Computed values

At the r²SCAN level, YRu [P63/mmc] shows a density of 6.862 g/cm^3, an avg. NN distance rNN of 2.681 Å, a lattice parameter a of 4.711 Å, a c of 4.783 Å and a minimum nearest-neighbour distance for Ru of 2.391 Å.